Q: What does optB86b-vdW on r2SCAN geometries give for Cd solute in zirconium disilicide (ZrSi<sub>2</sub>) (space group Cmcm, #63) (element-rich limits at μ<sub>i</sub> = μ<sub>i</sub>(pure element) or where a vacancy formation energy reaches zero, other compounds neglected) (remark: the same calculation in r2SCAN missed its lab check)?
A: The Zr-rich equilibrium activation enthalpy of diffusion via V_Si, with its most stable site as the zero of energy is 1.22 eV and the Si-rich equilibrium activation enthalpy of diffusion via V_Si, with its most stable site as the zero of energy is 2.22 eV.

Task: estimate the HSE06 on r2SCAN geometries result for a Ga atom (bonded to 5 O; 3.85 Å from the defect) at interstitial H (charge -1; as H on metal; nearest metals Ga at 1.5 Å, Ga at 3.0 Å, Ga at 3.0 Å, Ga at 3.2 Å and Ga at 3.3 Å) in amorphous In-Ga oxide (In:Ga = 1:5) (remark: such values missed their lab check; a learned potential made the glass; usually not the lowest form at this charge).
Answer: C_Q (e²qQ/h) of ⁷¹Ga -16.9 MHz